Simulation summary

At the r2SCAN level, neutral Cu at an interstitial site (Cu_i) in platinum palladium fluoride (PtPdF5) (space group C2/c, no. 15) (simulation box of 28 atoms) (remark: doubtful) shows a density of states within about 0.4 eV of the Fermi energy of 0.263 states/eV per atom, a spin polarization near the Fermi level of -35.36 %, a total magnetic moment per cell of 3 μB and a maximum local spin moment of 1.441 μB.
At the LDA+U level, a Cu atom occupying a Rh lattice site (Cu_Rh) in C15 Rh2Sm (25% Cu doping) (remark: doubtful: the cells may be in different spin or electronic states, so their differences needn't come from the stated change) shows a density of states within about 0.4 eV of the Fermi energy of 1.345 states/eV per atom, a spin polarization near the Fermi level of 56.26 %, a total magnetic moment per cell of 10.53 μB and a maximum local spin moment of 5.240 μB.